Calculated properties

| crystal | space group | case | functional | remark | calculated minimum direct band gap [eV] |
|---|---|---|---|---|---|
| PbZrO3 | Pm-3m | on the lattice of PbTiO3 | DFT-HSE06 | - | 3.450 |
| GeTiO4 | P-3m1 | - | HSE03 | - | 4.359 |
| Li$_{6}$S$_{2}$HI | C2 | - | HSEsol | - | 4.700 |
| KLaSiS$_{4}$ | P2$_{1}$/m | uniaxial strain ∥ [100]: -0.5% | HSE06@PBE | - | 3.860 |
| CsNbWO$_{6}$ | Imma | ε$_{biax}$ = +1.5% in the (100) plane | DFT (LDA) | - | 2.840 |
| HfSi$_{7}$C$_{8}$ | Pm | - | GFN1-xTB (tight binding) | - | 1.547 |
| In$_{5}$Al$_{2}$NAs$_{6}$ | Imm2 | - | SCAN | doubtful: the gap is so narrow that the bands may be crossed or inverted | 0.110 |
| CaMg$_{2}$Bi$_{2}$ | P$\bar{3}$m1 | - | HSE06@PBE | - | 1.135 |